* interstitial Mo in amorphous WSi2, relaxed from the largest voids, mean over sites: r²SCAN (remark: not checked against measurements; a learned potential made the glass) E_sol (ref. bulk Mo) -0.33 eV
* neutral Pd atom interacting with a neutral Re atom in vacuum, lowest electronic state found, head-on collision, by centre-of-mass energy: scalar-relativistic Hartree-Fock (remark: not checked against measurements; lacks spin-orbit coupling, which matters here) distance of closest approach at 1 eV 2.147 Å, distance of closest approach at 3 eV 1.981 Å, distance of closest approach at 10 eV 1.732 Å, distance of closest approach at 30 eV 1.462 Å, distance of closest approach at 100 eV 1.189 Å
* Sb substituting for Si at the Σ9 (221)[1-10] symmetric tilt grain boundary in fluorite CoSi2, substituting on the most compressed Si site, one solute atom per 1.27 nm²: r²SCAN (remark: not checked against measurements) energy of the segregated solute minus that of the solute on a substitutional site in bulk CoSi2 0.60 eV
* AlHMe2 adsorbed on Si(100)-(2×1), with one H on each dimer atom, coverage 0.85 per nm², reacted: 1 of its H on 1 Si, its Al on 1 Si, inserted into a surface bond, and in the surface 1 Si-Si bond opened: ωB97M-V//r²SCAN+rVV10 (remark: not checked against measurements; counts from the monomer, though the vapour can be largely dimers; other products may be lower) reactive adsorption energy relative to the gas-phase molecule (negative = exothermic) -0.83 eV
* the gas-phase dissociative ionization e⁻ + CHFBr2 → CHFBr + Br⁺ + 2 e⁻: PBE0-D3(BJ)//ωB97X-D3(BJ) thermodynamic energy threshold E_thr at 0 K 14.46 eV
* HCl adsorbed on α-cristobalite SiO2(101) with 4.9 Si-H per nm², coverage 0.61 per nm², intact: RPBE-D3//r²SCAN+rVV10 (remark: not checked against measurements) E_ad (negative values indicate attraction to the surface) -0.24 eV
* the reaction SiCl4* → SiCl3* + Cl* on Si-terminated C49-TiSi2(021) (axes a < c < b): rev-vdW-DF2 (remark: DFT didn't follow the whole path) breaking Cl-Si bond distance at the TS 2.14 Å, abs(ν_imag) at the TS, rigid slab 99 cm-1, net Bader charge on the adsorbate in the activated complex -0.28 e, zero-point vibrational energy correction to the forward reaction barrier -0.02 eV
* orthorhombic Ru2Si in Pnma, #62: optB88-vdW//rev-vdW-DF2 heat of formation at 298 K from harmonic phonons -0.303 eV atom⁻¹
* oxygen vacancy in amorphous indium–gallium oxide (In:Ga atomic ratio 1:5), 180-atom sample no. 3, Fermi level at the conduction band minimum, against ½O2: HISS (remark: a learned potential made the glass; not checked against measurements) minimum formation energy among the sites for charge +2 3.44 eV, minimum formation energy among the sites for charge 0 3.11 eV
* W(CO)4⁺ → W(CO)3⁺ + CO (gas phase): ωB97M-V//ωB97X-D3(BJ) (remark: not checked against measurements; far from the other functionals) ΔE_diss(0 K) 1.73 eV
* (Zn, Hf)-codoped w-GaN with Zn on 16.7% and Hf on 16.7% of cation sites, (0001) film at 0% biaxial strain, one quasi-random Ga32Zn8Hf8N48 cell: r²SCAN+rVV10 effective coordination number of N 3.9, mean bond length around N 1.979 Å
* ScAl7N8 in Cm, P on Al's site, an ordered alloy, on the 2a site with 4 N neighbours at a mean 1.91 Å: HSE shortest P–N separation, defect charge -2 1.75 Å, magnitude of the P displacement from its lattice site for defect charge -2 0.75 Å, shortest P–N separation, defect charge -4 1.88 Å, magnitude of the P displacement from its lattice site for defect charge -4 0.87 Å
* tetragonal (P42/nmc) Hf0.5Zr0.5O2 with Al on 12.5% of the cation sites and compensating vacancies on 3.12% of the O sites, stress-free, one quasi-random Hf14Zr14Al4O62 cell: r²SCAN+rVV10 (remark: the tetragonal cell is distorted, and is tetragonal only on average) average Born effective charge of Al 3.18 e, average Born effective charge of Hf 5.16 e, average Born effective charge of Zr 5.25 e, average Born effective charge of O -2.55 e
* step in which adsorbed Al(CH3)2ClF and adsorbed TaF4 react to give adsorbed Ta(CH3)F4 and adsorbed Al(CH3)ClF on Al-terminated Al3Ta(110): rev-vdW-DF2 (remark: the saddle is only one stage's, and another may be higher; the barrier may be too low, as DFT didn't follow the whole path; DFT didn't follow the whole path) breaking Al-C bond distance at the TS 2.44 Å, r(C···Ta) of the newly forming bond in the transition structure 2.29 Å, abs(ν_imag) at the TS, rigid slab 77 cm-1, net Bader charge on the adsorbate in the activated complex -2.48 e, zero-point vibrational energy correction to the forward reaction barrier 0.01 eV
* gas-phase dissociation TiCpCl → TiCp + Cl: PBE0-D3(BJ)//ωB97X-D3(BJ) (remark: not checked against measurements; a ground state's spin is unsure) bond dissociation energy at 0 K 5.44 eV
* amorphous In-Ga-Zn oxide (In:Ga:Zn = 1:1:2), O atom (neighbours Zn at 1.90 Å (which has 3 O), Zn at 2.01 Å (4 O), Zn at 2.05 Å (4 O), In at 2.26 Å (5 O); 2.4 Å from the defect) at an O vacancy (charge +1; the missing O was bonded to 1 In, 1 Ga and 2 Zn; nearest metals Zn at 1.8 Å, Zn at 2.1 Å, In at 2.1 Å, Ga at 2.4 Å and Zn at 3.5 Å): HSE06 on r²SCAN geometries (remark: not checked against measurements; a learned potential made the glass; it may ionize in a larger cell; this form is never the stable one in HSE06) ¹⁷O isotropic hyperfine coupling constant -80.0 MHz, oxygen-17 principal hyperfine parameter A of smallest magnitude -66.0 MHz, principal ¹⁷O HFCC (middle in magnitude) -67.0 MHz, largest-magnitude principal component of the oxygen-17 hyperfine interaction -108 MHz
* intermediate in the gas-phase ligand-exchange reaction Ga(CH3)3 + Al(C2H5)3 → Ga(C2H5)(CH3)2 + Al(C2H5)2(CH3), singlet, with both the old and the new bonds: PW6B95-D3(BJ)//ωB97X-D3(BJ) (remark: not checked against measurements) H − H(separated reactants) at 298 K -67.5 kJ mol⁻¹
* post-reaction complex of the ligand exchange SiCl4 + Al(CH3)3 → SiCl3CH3 + Al(CH3)2Cl in the gas phase, singlet: ωB97X-D3(BJ) interatomic distance R(Si-Cl) for the bond cleaved during the reaction 3.76 Å, MBO(Si–Cl) for the bond broken during the reaction 0.02, interatomic distance R(Al-C) for the bond cleaved during the reaction 3.95 Å, MBO(Al–C) for the bond broken during the reaction 0.00, Si-C bond distance (bond that forms during the reaction) 1.83 Å, Si-C Mayer bond order (bond formed by the reaction) 1.20
* Si-site S in the (112)[1-10] symmetric tilt GB of MoSi2 (C11b), 2.44 solute atoms per nm²: r²SCAN + Landauer transport (remark: this method missed its lab check on pure metals' clean boundaries; the functionals differ widely on the added resistance; may not be converged; sensitive to the cell, as the crystal has few channels) added area-specific resistance vs. the undoped boundary -0.5 fΩ m², area-normalized resistance 14.3 fΩ m², mean electron reflection probability 65.0 %, Landauer–Büttiker conductance per unit area 0.04547 ×10¹⁵ S/m²
* gaseous HfCl(NH3), name: amminechlorohafnium: binary-encounter-Bethe (BEB) theory on Hartree-Fock orbitals with an ωB97M-V threshold (remark: not checked against measurements; its ionization threshold is unsure; Hartree-Fock's electronic state may differ from DFT's) total ionization cross section at an incident electron energy of 50 eV 12.8 Å², total ionization cross section at an incident electron energy of 70 eV 12.7 Å², total ionization cross section at an incident electron energy of 100 eV 11.8 Å², total ionization cross section at an incident electron energy of 200 eV 8.91 Å², total ionization cross section at an incident electron energy of 500 eV 5.05 Å², total ionization cross section at an incident electron energy of 1000 eV 3.02 Å²
* the reaction SiCl3* → SiCl2* + Cl* on Mo(111): RPBE//rev-vdW-DF2 (remark: further bonds break past the saddle) forward activation barrier from the adsorbed reactant 0.20 eV
* cubic Pt (platinum) in Fm-3m, #225, freestanding NW (wire axis ∥ [100], D = 0.63 nm), 8 atoms per repeat, 300 K, current along the wire: PBEsol + non-self-consistent spin-orbit coupling (remark: not checked against measurements) Sharvin conductance 4.04 G₀, specific ballistic conductance G_b/A 1.02 ×10¹⁵ S/m², area-normalized ballistic conductance relative to bulk 0.580, conductivity ratio σ/σ_bulk assuming equal, constant relaxation times 0.235
* an O vacancy in amorphous InGaZnO4 (cooled at 270 K/ps), Fermi level at the conduction band minimum, against ½O2: HSE06 (relaxed in HSE06) (remark: a learned potential made the glass; not checked against measurements) formation energy standard deviation among defect sites, charge +2 0.72 eV
* CH2C(O)CHCO(ads) → CHC(O)CHCO(ads) + H(ads) on the Co(0001) surface: RPBE//rev-vdW-DF2 forward activation barrier from the adsorbed reactant 0.96 eV
* an isolated pair of neutral Cu atoms, lowest electronic state found, relative to the separate atoms: scalar-relativistic LDA (remark: not checked against measurements) interaction potential at an internuclear distance of 2 Å -2.642 eV
* non-crystalline ZrO2, one Kr atom, at one cell's bottleneck, in a ring of 5 Zr and 5 O atoms, centred 1.78 Å from the nearest atom of the undisturbed glass, closest contact Kr to O 2.50 Å: r²SCAN+rVV10 (remark: not checked against measurements; a learned potential made the glass; bonds of the glass change; a lower path may be missing) activation energy for permeation, from the gas phase to the top of the easiest path through the glass 6.51 eV, activation energy for diffusion, from the most stable site to the top of the easiest path through the glass 4.57 eV, zero-point contribution to the permeation barrier 0.02 eV
* gas-phase DEA pathway from CF3CF2CHF2 to the fragment anion CF3⁻ and its neutral counterpart CHF2CF2, parent molecule: 1,1,1,2,2,3,3-heptafluoropropane: r²SCAN-D4//ωB97X-D3(BJ) (remark: not checked against measurements) thermodynamic energy threshold E_thr at 0 K 2.13 eV
* gas-phase reaction SnCl3(NHiPr) → SnHCl3 + HN=CMe2: transition-state theory on ωB97M(2)//PBE0-D3(BJ) (remark: not checked against measurements) base-10 logarithm of the high-pressure limiting rate constant (in s⁻¹) at 200 °C -10.9, base-10 logarithm of the high-pressure limiting rate constant (in s⁻¹) at 300 °C -6.7, base-10 logarithm of the high-pressure limiting rate constant (in s⁻¹) at 400 °C -3.7
* amorphous SiC:H with a hydrogen content of 42 at.% (simulation cell Si40C44H60), reaction Si-Si + NH3 → Si-NH2 + H-Si of one molecule with one Si-Si bond, at one 2.31 Å bond picked as typical, with the attacked Si bonded to 1 H, 2 C and 1 Si, and the leaving Si to 2 C and 2 Si at angles of 103°, 113° and 114° to the bond: rev-vdW-DF2 on r²SCAN+rVV10 geometries (remark: the same calculation in r2SCAN+rVV10 missed its lab check on reaction energies; the glass is a bond-switching model) reaction energy relative to the gas-phase molecule and the pristine glass (negative = exothermic) 1.07 eV
* anti-aligned bilayer SnSe2 under interlayer sliding (initial stacking AbC AcB, final stacking AbC BaC), under a vertical pressure of 8 GPa, sites lettered from the bottom, anions in capitals: LDA (remark: not checked against measurements) C11 (2D, monolayer) 67.7 N/m, C12 (2D, monolayer) 17.0 N/m
* bare (0001) surface of α-Al2O3, Cl atom (bonded to Mo, and to Al of the surface; one of 2 alike) of intact adsorbed MoOCl4, coverage 0.73 per nm²: r²SCAN ΔSCF on r²SCAN+rVV10 geometries (remark: not checked against measurements; partly dissociated, with a bond stretched by over 18%; a bond of the surface opens) Cl 2p3/2 binding energy shift relative to Cl bonded to Mo in gas-phase MoOCl4 -1.35 eV, Cl 2p3/2 XPS shift due to initial-state effects, relative to Mo-bound Cl in MoOCl4 vapor -1.00 eV, Cl 2p3/2 BE shift due to final-state effects, referenced to Cl bound to Mo in MoOCl4 vapor -0.35 eV
* Si(OSiH3)2(SiH3)-H + HF2⁻ (Si-H cleavage in water, Si native oxide cluster model), 3 further explicit waters, etchant at 1 mol/L, associative path: ωB97M-V/SMD//B3LYP-D4 (remark: this method missed its lab check) relative electronic energy of the pre-reactive complex (separated reactants set to zero) -31.8 kJ mol⁻¹, electronic energy ΔE of transition state 1 (hydrogen transfer and Si–O bond formation) referenced to the free reactants 18.0 kJ mol⁻¹, E_el(INT1, adduct) − E_el(separated reactants) 6.9 kJ mol⁻¹, electronic energy of the second transition state relative to the separated reactants (Si-F forms, Si-O breaks and H transfer) 36.1 kJ/mol, ΔE_el(separated reactants → adduct IM2) -39.3 kJ mol⁻¹, electronic energy of the third transition state relative to the separated reactants (Si-H breaks and H transfer) 0.5 kJ/mol